{"compound": "inward F diffusion at the RuSi(110) surface (CsCl structure, Ru/Si termination)", "system": "1.4 F atoms/nm², from its most stable site on the surface to that up to 2.15 Å deep", "method": "RPBE on rescaled rev-vdW-DF2 geometries", "remark": "not checked against measurements; the shallow and deep sites lie at nearly one depth; the saddle leads to a state with a displaced host atom", "E_a (overall, without ZPE) [eV]": 5.37}
{"compound": "alpha-quartz silica", "system": "complex formed by a C atom occupying an O lattice site and Li at an interstitial site (C(O)–Liᵢ), net spin 2 μB at charge +1 and 1 μB at charge 0, in a metastable form at charge +1", "method": "HSE06 + one-dimensional multiphonon theory", "remark": "a lower electronic state was found; the pair isn't bound at some charges; depends on where the coupling is taken; such values missed their lab check badly, and real capture can be far faster", "hole capture cross section by direct multiphonon emission at room temperature for the defect in charge state 0 [cm²]": 3.8e-15, "hole capture cross section by direct multiphonon emission at 150 K for the defect in charge state 0 [cm²]": 4.9e-15, "hole capture cross section by direct multiphonon emission at 450 K for the defect in charge state 0 [cm²]": 3.4e-15, "hole capture coefficient C_p at room temperature by direct multiphonon capture, initial charge state 0 [cm³/s]": 2.1e-08, "apparent activation energy E_σ for hole capture at charge 0, from the cross-section near 300 K [eV]": -0.01}
{"compound": "Si2CN4", "space_group": "Aea2", "system": "interstitial Ti", "method": "DD-RSH-CAM", "remark": "a lower state may be missing; less sure for a partly filled d or f shell; the carriers may be the host's own; a charge may not be stable; this method missed its lab check", "ε(4-/2-) − E_v [eV]": 6.91, "E_c − ε(4-/2-) [eV]": 0.55}
{"compound": "B4 zinc oxide", "system": "complex formed by an Ag atom occupying a Zn lattice site and an Al atom occupying a Zn lattice site (Ag(Zn)–Al(Zn)), charge 0, atom: O with 1 Al at 1.74 Å, 2 Zn at 1.97 to 1.98 Å and 1 Ag at 2.37 Å, 1.7 Å from the defect", "method": "r2SCAN meta-GGA", "net Bader charge on O in the ground state [e]": -1.43, "Bader charge difference Δq of O (defective minus pristine crystal) [e]": -0.16}
{"compound": "the gas-phase ion-pair formation e⁻ + As(NEtMe)2(OH) → As(NEtMe)(OH)⁻ + NEtMe⁺ (rearranged) + e⁻", "method": "PBE0-D3(BJ)//ωB97X-D3(BJ)", "remark": "not checked against measurements", "thermodynamic energy threshold E_thr at 0 K [eV]": 6.92}
{"compound": "β-Ga2O3", "space_group": "C2/m", "system": "Fe on Ga's site next to Ge on Ga's site, charge 0, spin 2, on the Ga site with 4 O at a mean 1.84 Å and the Ga site with 6 O at a mean 2.00 Å, about C1 symmetry, nucleus: Ga with 4 O at 1.81 to 1.86 Å, 3.36 Å from the atom with the most spin", "method": "PBEsol on HSE06 geometries", "remark": "the isotropic part lacks core polarization", "Fermi contact term for ⁶⁹Ga [MHz]": 10.7, "dipolar hyperfine coupling T(⁶⁹Ga) (A∥ = A_iso + 2T) [MHz]": 0.76}
{"compound": "amorphous In-Zn-O with In:Zn = 1:3", "system": "O atom (bonded to 3 In and 1 Zn; to 3 In without the defect; 3.08 Å from the defect) at an O vacancy holding two H (charge +2; as one H on metal and a hydroxyl; the missing O was bonded to 3 In and 1 Zn; nearest metals Zn at 1.7 Å, In at 2.0 Å, In at 2.6 Å, In at 3.0 Å and In at 3.6 Å)", "method": "r2SCAN meta-GGA", "remark": "not checked against measurements; a learned potential made the glass; without the cell's charged background, about 0.2 eV higher per unit of positive charge; with the core hole its sign may differ", "initial-state O 1s core-level binding energy shift relative to the O average in the defect-free film [eV]": -0.22, "initial-state contribution to the O 1s binding energy shift, referenced to the same atom with no defect present [eV]": 0.30}
{"compound": "ligand-exchange reaction Co(tmeda)Cl₂(g) + SiH(CH₃)₃(g) → CoH(tmeda)Cl(g) + SiCl(CH₃)₃(g)", "system": "tmeda: tetramethylethylenediamine", "method": "r²SCAN-D4//ωB97X-D3(BJ)", "remark": "not checked against measurements", "ΔH‡ for the quartet channel at T = 298 K referenced to the isolated reactants [kJ mol⁻¹]": 92.6}
{"compound": "SiH₂I₂* → SiHI₂* + H* on F-precovered, Si-terminated tetragonal MoSi₂(112) (14.5 F/nm²)", "system": "1.24 nm² cell", "method": "r²SCAN+rVV10//rev-vdW-DF2", "remark": "the same calculation in rev-vdW-DF2 missed its lab check on clean surfaces' barriers; the surface itself rearranges; an adsorbed state may be short-lived; the layer has a lower arrangement that the search missed; the layer rearranges into a higher form than its reference, and a lower one may exist; may include a further rebuilding of the surface", "activation energy from the adsorbed reactant [eV]": 1.22}
{"compound": "H-covered Ge(001)-2×1", "system": "reaction SiH3CH3(g) + H* → SiH2CH3* + H2(g) (exchange with a surface group; the two bonds swap partners) at a surface Ge atom, 2.56 nm² cell", "method": "r²SCAN+rVV10", "product-state bond length of the newly formed Si–Ge bond [Å]": 2.38}
{"compound": "4H-silicon carbide", "system": "complex formed by a Cl atom occupying a C lattice site and F at an interstitial site (Cl(C)–Fᵢ), on the hexagonal site of C, net spin 1 μB at charge +1 and 0 μB at charge 0", "method": "r2SCAN meta-GGA", "remark": "depends on the cell's size; from an extrapolated curve; such barriers missed their lab check, and real ones can be far lower", "classical barrier to hole trapping by the defect in charge state 0, from configuration-coordinate curves [eV]": 1.49}
{"compound": "cubic Y2O3", "space_group": "Ia-3", "system": "Hf on Y's site next to interstitial O, charge 0, spin 1/2, on the Y site with 6 O at a mean 2.28 Å, about C1 symmetry, nucleus: O with 1 Hf at 2.11 Å, 1 O at 2.16 Å and 3 Y at 2.29 to 2.52 Å, part of the defect and with the most spin", "method": "DD-PBE0 on HSE06 geometries", "remark": "this charge is never the stable one", "¹⁷O A_iso [MHz]": -54.7, "axial component of the ¹⁷O hyperfine tensor, (A∥ − A_iso)/2 [MHz]": -96.2, "e²qQ/h for ¹⁷O [MHz]": -10.9, "Voronoi spin population of the atom [electrons]": 0.610}